| Compound | Symmetry | Method | Remark | Result |
|---|---|---|---|---|
| HfO2:La with a 3-fold V_O beside the dopant (Δμ(O) = −3.8 eV) | - | r2SCAN (Freysoldt) | Fermi level 2 eV below the conduction edge | ΔE_form 3.00 eV |
| ordered K0.5Na0.5O | No. 194 | HSE06 | - | calculated bandgap 3.59 eV |